Simulation summary

At the WC level, a 2D slab of iron telluride (FeTe) (on the lattice of FeSe) shows a net magnetic moment μ of 1.0 Bohr magnetons per atom.
At the AM05 level, Ba2SiVS6 (No. 164) shows a net magnetic moment μ of 0.1 Bohr magnetons per atom.
At the r2SCAN meta-GGA level, KYMnO4 (Pbcm) shows a net magnetic moment μ of 0.4 Bohr magnetons per atom.
In the lab, Fe3Si (DO3, Fm-3m) shows a saturation moment per atom of 1.2 μB (extrapolated to 0 K). At the WC level, triiron silicide (Fe3Si) (No. 223) shows a net magnetic moment μ of 1.6 Bohr magnetons per atom.
At the DFT (PBE) level, CoAg2Al2 (No. 166) (spins alternating (0001) planes) shows a net magnetic moment μ of 0.0 Bohr magnetons per atom.
According to DFT (PBE), spinel zinc manganite (-2.4% uniaxial strain along [001]) (remark: not the ground state) has a net magnetic moment μ of 1.1 Bohr magnetons per atom.
According to rev-vdW-DF2, CuSn3O4 (P4/mmm) has a net magnetic moment μ of 0.0 Bohr magnetons per atom.
According to DFT (PBEsol), Fe4InAlB4 (No. 65) (remark: not the ground state) has a net magnetic moment μ of 0.4 Bohr magnetons per atom.